[r²SCAN] AgRhSnS4 (space group Imma): lowest optical phonon at the zone centre (negative if imaginary) = 74.81 cm⁻¹, mean lattice thermal conductivity at 300 K = 4.288 W/(m K), mean lattice thermal conductivity at 300 K with a single isotope of each element = 4.326 W/(m K)